Calculated properties

1. oxygen vacancy (V_O) close to the interface between amorphous HfO2 and amorphous InGaZnO4, 4.1 Å from interface 2 in a-InGaZnO4, coordinated by 1 Ga and 3 In, EF at the a-InGaZnO4 VBM, chemical potential referenced to O2 molecules: HSE06 (remark: one site in one model; not checked against measurements) formation energy (charge +1) 1.06 eV, formation energy (charge 0) 3.59 eV
2. gaseous SiMe2Cl, name: chlorodimethylsilicon: ωB97M-V without VV10//ωB97X-D3(BJ) dipole moment 2.08 D
3. bare β-Si3N4 (0001) surface, Si atom (in SiH3; bonded to 3 H, and to N of the surface) of reacted SiH4 (split into SiH3 (on N and Si) and H (on Si)), at a coverage of 0.67/nm²: PBEsol ΔSCF on r²SCAN+rVV10 geometries (remark: not checked against measurements; the surface is metastable, as it has a lower form; other products may be lower) core-level Si 2p3/2 binding-energy shift (relative to Si bonded to 4 H in gaseous SiH4) 0.26 eV
4. surface decomposition of CH3NCH2* to CH3NCH* + H* on the Si termination of CoSi2(111): r²SCAN+rVV10//rev-vdW-DF2 (remark: the same calculation in rev-vdW-DF2 missed its lab check) activation barrier from the adsorbed reactant 0.76 eV, energy of the transition state relative to the gas-phase reactant -1.01 eV
5. gas-phase reaction Si(NHtBu)(NMe2)3 → Si(NMe2)3 + NHtBu: a collision-limit estimate on PBE0-D3(BJ) (remark: not checked against measurements) log10 of an upper bound on the high-pressure rate constant in s⁻¹ (200 °C) -24.3, log10 of an upper bound on the high-pressure rate constant in s⁻¹ (300 °C) -16.3, log10 of an upper bound on the high-pressure rate constant in s⁻¹ (400 °C) -10.7
6. rutile TiO2 (P42/mnm), interstitial H, charge 0, spin 1/2, about C1 symmetry, nucleus: O with 3 Ti at 1.89 to 2.05 Å, 2.05 Å from the atom with the most spin: HSE06 isotropic ¹⁷O hyperfine coupling a 3.62 MHz, axial ¹⁷O hyperfine coupling b (A∥ = a + 2b) -1.76 MHz, net spin on the atom (in its Voronoi cell) 0.015 electrons, net s spin on the atom (in its PAW sphere) -0.001 electrons, net p spin on the atom (in its PAW sphere) -0.002 electrons
7. gaseous Ru(acac)(CO), name: (acetylacetonato)(carbonyl)ruthenium: binary-encounter-Bethe (BEB) theory on Hartree-Fock orbitals with an ωB97M-V threshold (remark: not checked against measurements; Hartree-Fock's electronic state may differ from DFT's) total electron-impact ionization cross section at 8 eV 0.0427 Å², total electron-impact ionization cross section at 10 eV 0.373 Å², total electron-impact ionization cross section at 12 eV 1.28 Å², total electron-impact ionization cross section at 15 eV 2.92 Å², total electron-impact ionization cross section at 20 eV 6.95 Å², total electron-impact ionization cross section at 30 eV 13.7 Å²
8. InGaZnO4 (amorphous), Zn atom (bonded to 4 O at 1.91 to 2.05 Å), quenched sample no. 8, free of defects: HSE06 on r²SCAN geometries (remark: such values missed their lab check; a learned potential made the glass) quadrupole coupling C_Q of ⁶⁷Zn 21.4 MHz
9. oxygen vacancy (V_O) close to the interface between amorphous Al2O3 and amorphous In3GaZn2O8, 0.6 Å from interface 2 in a-In3GaZn2O8, coordinated by 1 Al, 1 Ga and 1 In, EF at the a-In3GaZn2O8 VBM, chemical potential referenced to O2 molecules: r2SCAN (remark: one site in one model; not converged with the cell's size; a lower structure may be missing; not checked against measurements) formation energy (charge +2) 1.91 eV
10. gaseous Mo(EtCp)H2, name: (ethylcyclopentadienyl)dihydridomolybdenum: ωB97M-V without VV10//ωB97X-D3(BJ) (remark: not checked against measurements) mean static electronic polarizability 18.1 Å³
11. bixbyite In2O3 (Ia-3), vacancy of O, in its lowest form at each charge: HSE06 (remark: not checked against measurements) transition level above valence band (+2/+1) 2.52 eV, pressure coefficient of the transition level's height above the valence band (+2/+1) -2 meV/GPa, pressure coefficient of the transition level's depth below the conduction band (+2/+1) 39 meV/GPa
12. vapor-phase SiCl(NH2) splitting into neutral SiCl and NH2 fragments: r²SCAN-D4//ωB97X-D3(BJ) (remark: not checked against measurements) bond dissociation energy at 0 K 4.32 eV
13. (111) surface of L1_2 Al3Zr with one C adatom per cell, 116 Å² surface supercell: r2SCAN mean Al-C bond length between added atoms and the substrate 1.96 Å, mean Zr-C bond length between added atoms and the substrate 2.49 Å
14. Ga vacancy near the interface of Al2O3 on GaN(0001), 6.1 Å into GaN from interface 1, Ga-polarity (0001) face of GaN touching Al2O3, 4 bonds to N: HISS (remark: one site in one model; a metastable level in HSE06; the defect moves or rebonds away from this site; a broken-symmetry spin state; the same calculation in HSE06 missed its lab check) transition level above valence band of GaN (+2/+1) 0.41 eV
15. hydrogen-passivated Si(100)-2×1 surface with a single H on every dimer atom, O atom (in CH3O2; bonded to C, and to Si of the surface) of reacted HCOOH (turned into CH3O2 (with H from the slab, on Si)), at a coverage of 0.85/nm²: r²SCAN+rVV10 (remark: other products may be lower) bond length O-C 1.41 Å, bond length O-Si (to the surface) 1.67 Å, height above the adsorbate-free surface's top heavy atom 1.5 Å
16. In-Ga-Zn oxide (amorphous, 1:3:2 metal atomic ratio), O atom (bonded to 4 Zn; 2.37 Å from the defect) at an O vacancy holding one H (charge -1; as H on metal; the missing O was bonded to 1 In, 1 Ga and 2 Zn; nearest metals Zn at 1.4 Å, Ga at 1.6 Å, Zn at 2.3 Å, In at 2.4 Å and Ga at 3.4 Å): LAK on r²SCAN geometries (remark: such values missed their lab check; a learned potential made the glass; it may ionize in a larger cell; metals trap two of the electrons, and in HSE06 such forms are almost never as stable as charge +1; the sign means little, as η is near 1) quadrupole coupling C_Q of ¹⁷O -2.77 MHz
17. the reaction Ir(CH3)(CO)3* + H* → Ir(CO)3* + CH4* on Al/Ir-terminated IrAl(110): r²SCAN+rVV10//rev-vdW-DF2 (remark: the same calculation in rev-vdW-DF2 missed its lab check) activation barrier from the separately adsorbed reactants 1.12 eV
18. gas-phase reaction WOBr4 + H2 → W(O)HBr3 + HBr: transition-state theory on PBE0-D3(BJ) (remark: not checked against measurements) log10 of the rate per molecule in s⁻¹ under 100 Pa of the co-reactant (200 °C) -6.9, log10 of the rate per molecule in s⁻¹ under 100 Pa of the co-reactant (300 °C) -5.0, log10 of the rate per molecule in s⁻¹ under 100 Pa of the co-reactant (400 °C) -3.7
19. SiBrCl3 adsorbed on Si-terminated Mo3Si(110): r²SCAN+rVV10//rev-vdW-DF2 (remark: the same calculation in rev-vdW-DF2 missed its lab check; an adsorbed state has a lower form, perhaps behind a barrier) adsorption energy (negative if bound) -0.55 eV, formation energy (against HCl(g), SiH4(g), HBr(g) and H2(g)) -3.81 eV
20. Cu at the coincidence interface of Mo(110) with Ti-terminated TiN(111), one solute atom per 0.98 nm², matched at 14:13 surface cells, rotated by 0.8°, TiN strained by 0.2% and -2.7%: PBEsol (remark: not checked against measurements; an idealized interface, with no sites tried inside the TiN) segregation energy from a substitutional site in bulk Mo (negative if bound) (most stable site) -0.35 eV
21. monoclinic (P21/c) Hf0.5Zr0.5O2 with Al on 6.25% of the cation sites, Ge on 3.12% of the cation sites and compensating vacancies on 1.56% of the O sites, stress-free, one quasi-random Zr15Hf14Al2GeO63 cell: r²SCAN+rVV10 (remark: not checked against measurements) energy relative to the polar Pca21 phase -23.6 meV per formula unit
22. W_i (intralayer) in free-standing monolayer 2H-WSe2: HSE06 most stable charge with Fermi level in mid gap 0.00 e, highest stable charge 1 e, lowest stable charge -1 e
23. bare W(110), reaction C4H9* + H2O → C4H10 + OH* at a full inhibitor layer of butanethiol (bound by BuSH → C4H9* + S* + ½ H2; 2.7 per nm²), 1.48 nm² cell: optB88-vdW//r²SCAN+rVV10 (remark: r2SCAN+rVV10 missed its lab check on layers' densities and losses) transition-state energy (relative to the separated reactants) 0.25 eV, reaction energy (from the separated reactants to the adsorbed products) -1.25 eV, reaction energy (from the separated reactants to the separated products) -0.67 eV, reaction energy (from the separated reactants to the separated products, with the surface annealed) -0.89 eV, desorption energy of the gaseous product 0.58 eV
24. Ti5Si3 (P6_3/mcm), Li atom occupying a Ti lattice site (LiTi), energetically preferred site among the inequivalent ones: r2SCAN magnetic moment of Li 0.01 μB, relaxation volume -2.2 Å³, shortest Li-Ti distance 2.54 Å, shortest Li-Si distance 2.61 Å
25. orthorhombic antipolar Hf0.5Zr0.5O2 (space group No. 61, Pbca) containing gadolinium on 12.5% and niobium on 12.5% of its cation sites, zero external stress, random alloy modelled by one Hf12Zr12Gd4Nb4O64 SQS: r²SCAN+rVV10 volume per cation site 33.78 Å³
26. free pair of neutral titanium and molybdenum atoms, lowest state identified, atoms colliding head-on, vs. initial relative kinetic energy: scalar-relativistic r²SCAN (remark: not checked against measurements; r2SCAN's free Ti atom has a configuration that isn't the lowest in CCSD(T)) distance of closest approach (at 1 eV) 1.579 Å, distance of closest approach (at 3 eV) 1.519 Å, distance of closest approach (at 10 eV) 1.389 Å, distance of closest approach (at 30 eV) 1.224 Å, distance of closest approach (at 100 eV) 1.003 Å
27. gaseous cyclopentanone: binary-encounter-Bethe (BEB) theory on Hartree-Fock orbitals with an ωB97M-V threshold (remark: not checked against measurements) total electron-impact ionization cross section at 10 eV 0.0752 Å², total electron-impact ionization cross section at 12 eV 0.301 Å², total electron-impact ionization cross section at 15 eV 1.04 Å², total electron-impact ionization cross section at 20 eV 3.44 Å², total electron-impact ionization cross section at 30 eV 7.60 Å², total electron-impact ionization cross section at 50 eV 11.4 Å²
28. La in place of Zr paired with a vacancy of O at the 180° domain wall on (100) in polar orthorhombic (Pca21) ZrO2, with the tetragonal pattern reversed and the polar layers in register, charge +1, defect at (0, 0, 0) and (0.25, -0.25, -0.25) of the non-polar parent's cell, 3-fold O site, one defect per 51 Å² of wall: r²SCAN+rVV10 shortest bond of La (at its best place at the wall) 2.19 Å, Bader charge of La (at its best place at the wall) 2.13 e, shortest bond of La (in its preferred domain) 2.19 Å, Bader charge of La (in its preferred domain) 2.12 e
29. hydroxylated monoclinic ZrO2(-111), with 4.5 bridging OH per nm², carrying the product of O-H* + Ru(tmm)(CO)3 → O-Ru(CO)3(tmm·H)*, reaction Ru(CO)3(tmm·H)* + H2 → RuH(CO)3* + tmm·H2, in-plane cell area 1.33 nm², pressure of the gas 10 Pa: transition-state theory on optB88-vdW//r²SCAN+rVV10 (remark: not checked against measurements; with estimated vibrations) log10 of the net rate per site in s⁻¹, ignoring competing reactions (150 °C) -10.9, log10 of the net rate per site in s⁻¹, ignoring competing reactions (250 °C) -8.4, log10 of the net rate per site in s⁻¹, ignoring competing reactions (350 °C) -6.6, log10 of the net rate per site in s⁻¹, ignoring competing reactions (450 °C) -5.4
30. AgAuZn2 (Fm-3m), J ∥ [10-1] on (111), single crystal, Fuchs-Sondheimer-type diffuse surfaces with p = 0: r²SCAN + a Boltzmann size-effect model (remark: not checked against measurements; its bulk resistivity comes from a calculation that missed its lab check) thin-film resistivity at 295 K (5 nm thick) 15.2 μΩ cm, thin-film resistivity at 295 K (10 nm thick) 10.9 μΩ cm, thin-film resistivity at 295 K (20 nm thick) 8.58 μΩ cm
31. gas-phase dissociative ionization e⁻ + AlH2(hmds) → AlH2⁺ + hmds + 2 e⁻, hmds: bis(trimethylsilyl)amido: PBE0-D3(BJ)//ωB97X-D3(BJ) (remark: not checked against measurements) thermochemical threshold energy at 0 K 11.79 eV
32. 4H-SiC, interstitial H atom neighboring a vacant Si site (H_i–Va_Si), 4H polytype, charge -3, Cs symmetry, local vibrational mode: the 2nd highest of 3 found about its light atoms, a bend or wag of H across its bond to C: r2SCAN (remark: further local modes may be missing) share of the mode's kinetic energy (on the defect's H) 0.66, share of the mode's kinetic energy (on a C 1.10 Å from the defect's H) 0.22, angle of the motion from the c axis (for the defect's H) 21 degrees